We ran PBEsol + a Boltzmann size-effect model on YCu2Si2 [I4/mmm] (averaged over orientations, single crystal with fully diffuse surfaces) (remark: not checked against measurements; its bulk resistivity comes from a calculation that missed its lab check) and found that its square-wire resistivity at 295 K (5 nm wide) is 39.0 μΩ cm, its square-wire resistivity at 295 K (10 nm wide) is 24.1 μΩ cm, its square-wire resistivity at 295 K (20 nm wide) is 16.5 μΩ cm and its square-wire resistivity at 295 K (50 nm wide) is 11.9 μΩ cm. When gaseous Ti(C5Me5)(OMe)3 (name: trimethoxo(pentamethylcyclopentadienyl)titanium) is calculated with ωB97X-D3(BJ), the Hirshfeld charge on the Ti atom is 0.49 e, the Hirshfeld charge on the pentamethylcyclopentadienyl ligand is 0.07 e, the least positive Hirshfeld charge on one methoxo ligand is -0.20 e and the most positive Hirshfeld charge on one methoxo ligand is -0.17 e. We ran r2SCAN ΔSCF on r2SCAN+rVV10 geometries on a Cl atom (no bond to the surface; accepting an H bond from N, accepting 2 H bonds from O) of reacted HCl (split into Cl (with no bond to the surface) and H (on O)) on AlN(10-10), with one OH on each top Al and one H on each top N (coverage 1.08 per nm²) (remark: not checked against measurements; the surface is metastable, as it has a lower form; other products may be lower) and found that its core-level Cl 2p3/2 binding-energy shift (relative to Cl bonded to H in gaseous HCl) is -4.78 eV, its initial-state part of the Cl 2p3/2 shift (relative to Cl bonded to H in gaseous HCl) is -2.39 eV and its final-state (screening) part of the Cl 2p3/2 shift (relative to Cl bonded to H in gaseous HCl) is -2.39 eV. We ran HSE06 ΔSCF on r2SCAN+rVV10 geometries on a Si atom (in C3H9Si; bonded to 3 C, and to N of the surface) of the adsorbed product of the step SiMe3(NMe2) → SiMe3* + NMe2* on bare GaN(10-10) (coverage 1.01 per nm²) (remark: its lab check passed, but had no case like this; the product may have lower forms) and found that its core-level Si 2p3/2 binding energy (from the vacuum level of the adsorbate-free surface, calibrated to one measured line) is 105.46 eV.